Simulation summary

[GGA-PBEsol] hexagonal Zr3C2Si (P6_3/mmc, hexagonal), Ga dopant on a Si site, 1 of 8 replaced: electronic DOS in a window of about ±0.4 eV centered on the Fermi energy = 0.273 states/eV per atom